First-principles data

gaseous W(NtBu)2(NMe2)2 by PBE0-D3(BJ) => shortest W-N distance (centre to ligand) 1.756 Å, longest W-N distance (centre to ligand) 1.961 Å, intrinsic atomic orbital charge on the central W 1.49 e, Bader charge on the central W 2.55 e
gaseous W(NtBu)(NMe2)2⁺, doublet, cation of: (tert-butylimido)bis(dimethylamido)tungsten by ωB97X-D3(BJ) => shortest W-N distance (center to ligand) 1.702 Å, longest W-N distance (center to ligand) 1.919 Å, smallest N-W-N angle 112 degrees, largest N-W-N angle 136 degrees